r2SCAN+U gives CuF$_4$NO (Cc) a cell volume per atom of 11.8 Å³ per atom.
r2SCAN+rVV10 gives AuVSe3 (Cmcm) a cell volume per atom of 19.5 Å³ per atom.
r2SCAN+U gives O$_3$TiZr (Ibca) a cell volume per atom of 12.4 Å³ per atom.
DFT-r2SCAN predicts that V3Fe3Sn4 (P1) has a cell volume per atom of 17.5 Å³ per atom.
r2SCAN+rVV10 gives AuBaSe$_2$TeY (C2/m) a cell volume per atom of 28.9 Å³ per atom.
DFT-r2SCAN predicts that In$_3$O$_6$Sc (P2/c) has a cell volume per atom of 12.8 Å³ per atom.
r2SCAN+rVV10 gives FeP$_4$Si$_2$ (Pnnm) a cell volume per atom of 15.7 Å³ per atom.
DFT-r2SCAN predicts that HHfO (P-4m2) has a cell volume per atom of 9.9 Å³ per atom.
r2SCAN+rVV10 predicts that chalcopyrite CdGeAs2 (I-42d) has a cell volume per atom of 24.9 Å³ per atom.
DFT-r2SCAN gives YFe2OsB2 (P6422) a cell volume per atom of 12.3 Å³ per atom.
DFT-r2SCAN gives CoAlB3O7(OH) (P21/m) a cell volume per atom of 7.1 Å³ per atom.
DFT-r2SCAN gives O$_5$RuSr$_3$ (P6$_3$/mmc) a cell volume per atom of 16.1 Å³ per atom.